First-principles data

Crystal & System & Method & Remark & E_seg relative to a substitutional site in bulk Mo (negative if bound) [eV] \\
\hline
tungsten at the Σ19 (116)[1-10] symmetric tilt boundary of body-centered cubic Mo & substituting for Mo 3.1 Å from the boundary plane, one solute atom per 0.61 nm² & DFT (r2SCAN) & this method missed its lab check & 0.02 \\